Calculated properties

Within LDA, Ba3RuN3(0001) (No. 176) (10.9 Å thin film) (remark: doubtful: the gap is so narrow that the bands may be crossed or inverted) is found to have a computed lowest direct bandgap of 0.088 eV.

RaPo3(100) (No. 127) (16.5 Å thin film) was studied in HSE06, where its computed lowest direct bandgap equals 1.295 eV.

Within HSE06, Mg3S2Se(100) (No. 71) (7.4 Å thin film) is found to have a computed lowest direct bandgap of 2.604 eV.

Within HSE06, the (11-20) surface of CsAcTe2 (R-3m) (9.7 Å film) is found to have a computed lowest direct bandgap of 2.612 eV.